Computed values

Q: What does DD-r2SCAN give for an Au interstitial in β-Si3N4 (net magnetization 1 μB (q = -2), 0 μB (q = -3)) (remark: one charge is never the lowest (negative U); such barriers missed their lab check, and real ones can be far lower)?
A: The classical capture barrier from the configuration-coordinate curves (electron capture at charge -2) is 0.00 eV and the Marcus capture barrier (electron capture at charge -2) is 0.00 eV.

Task: estimate the optB88-vdW//r2SCAN+rVV10 result for the reaction HfCp(NMe2)3 → C11H22HfN3* + H* (by C-H scission; HfCp(NMe2)3 = (cyclopentadienyl)tris(dimethylamido)hafnium) at a full inhibitor layer of trimethylamine (bound by NMe3 → C3H8N* + ½ H2; 3.2 per nm²) on bare Ru(0001) (1.57 nm² cell) (remark: not checked against measurements; an unconfirmed saddle; the inhibitors move aside, over an unknown barrier).
Answer: transition-state energy (relative to the separated reactants) 0.51 eV, activation barrier (from the adsorbed state) 1.50 eV and shift of the transition-state energy by the inhibitor (inhibited less uninhibited surface, each at its best site) 2.69 eV